First-principles data

With rVV10, we obtain for ZrSPo in Pnma (+3% uniaxial strain along [100], other dimensions held) an energy relative to the unstrained cell of 5.892 meV/atom and a uniaxial stress, positive in tension of 2.143 GPa.
With r2SCAN meta-GGA, we obtain for Ag2CuAl in P4/mmm, tetragonal an elastic constant C13 of 112.7 GPa, an elastic constant C33 of 128.2 GPa, an elastic constant C44 of 64.34 GPa, a Poisson's ratio (Hill average) of 0.368, a longitudinal speed of sound in a polycrystal of 4.467 km/s and a transverse speed of sound in a polycrystal of 2.040 km/s.
Calculations on β-BBO (+1% uniaxial deformation along [0001]) with DFT (PBEsol) yield a static permittivity of 8.3. Experiment gives unstrained BaB2O4 (β, R3c) a static permittivity of 8.1 (single crystal, along c, unclamped (constant stress)).
Calculations on CdHgZn6Te8 in Cm (+3% uniaxial strain along [010]) with Stillinger-Weber (force field) yield a volume of 30.0 Å³ per atom.
With HSEsol, we obtain for Pd2Ni3In2 in C2/m, monoclinic (under +1.5% shear between [100] and [010]) a calculated band gap of 0.00 eV.
With r2SCAN meta-GGA, we obtain for Sc8Si2N2Se3S in C2/m, monoclinic a density of 4.143 g/cm³, a mean distance to the nearest neighbour of 2.501 Å, a lattice constant a of 12.75 Å, a lattice constant b of 7.262 Å, a lattice constant c of 7.500 Å and a β of the conventional cell of 124.6 °.
Calculations on α-nitrogen (N) (under +1.5% shear between [001] and [110]) with rev-vdW-DF2 yield a mean distance to the nearest neighbour of 1.111 Å, a shortest distance from N to its first shell of neighbours of 1.111 Å and a longest distance from N to its first shell of neighbours of 1.111 Å.
Calculations on LaCoInGaBi in P1, triclinic with BEEF-vdW yield a density of states within about 0.4 eV of the Fermi level of 0.402 states/eV per atom.
Calculations on Zn2Sn2As3P in C2 with HSE06 hybrid DFT (remark: doubtful: it includes the strain energy of another functional's geometry) yield an energy of formation of -0.26 eV per atom.
With r2SCAN+D3(BJ)-ATM, we obtain for Cs2TiI6 in Fm-3m (remark: doubtful) a static permittivity of 8.9.
With r2SCAN meta-GGA, we obtain for Sc4Sn3Ge in Pmm2, orthorhombic (-1% uniaxial deformation along [001]) a volume of 22.5 Å³ per atom.
Calculations on UIrSi in Pnma, orthorhombic (under biaxial strain of +1.5% in the (001) plane) with EV93 yield a net moment of 0.46 μB per atom.
Calculations on C7H5Cl2NO2 in P-1, triclinic with r2SCAN meta-GGA yield a mean electronic relative permittivity of 3.005 and a long-wavelength refractive index (mean over directions) of 1.733.
With r2SCAN meta-GGA, we obtain for RuNiSi in P4/nmm, tetragonal (remark: doubtful: the cell is unstable against strain in DFT) a bulk modulus of 233 GPa.
With DFT (PBEsol), we obtain for HfZr3O8 in R-3m, rhombohedral an energy of formation of -3.48 eV per atom.
Calculations on MnFe11Co4Pd2Ni2 in I4mm, tetragonal (same cell size and shape as MnFe11Pt4Pd2Ni2) with r2SCAN meta-GGA yield a net moment of 2.29 μB per atom.
Calculations on Mn3CuAl4 in Pmmm, orthorhombic (under biaxial strain of +2.4% in the (001) plane) with PBEsol+DMFT yield a calculated band gap of 0.00 eV.
Calculations on ruthenium tetroxide in C2/c, monoclinic (6 GPa) with r2SCAN+D3(BJ) yield a longest distance from O to its first shell of neighbours of 1.685 Å and a change in volume of -17.02 %.
Calculations on Bi4Sb3Se in Pm, monoclinic with DFT (PBEsol) yield a bulk modulus of 42 GPa.
Calculations on Cs2BaCd2Te4 in C2/m, monoclinic with SevenNet-0 (machine-learned potential) yield a lowest optical phonon at the zone centre (negative if imaginary) of 24.87 cm⁻¹.
With HSE06+D3, we obtain for Sb7PS12 in Pm, monoclinic a lattice constant a of 11.21 Å, a lattice constant b of 3.754 Å, a lattice constant c of 11.52 Å, a density of 4.346 g/cm³, a mean distance to the nearest neighbour of 2.436 Å and a β of the conventional cell of 90.76 °.
Calculations on RbLiCoSe2 in I-4m2, tetragonal (same cell size and shape as RbLiCdSe2) with PBEsol+DMFT yield a calculated band gap of 0.30 eV.
With DFT (PBEsol), we obtain for tin antimonide in Pmna, orthorhombic a density of states within about 0.4 eV of the Fermi level of 0.483 states/eV per atom.
With r2SCAN-L, we obtain for TiPt2Se3Te3 in P31m, trigonal (under biaxial strain of +1.2% in the (0001) plane) a density of states within about 0.2 eV of the Fermi level of 0.129 states/eV per atom.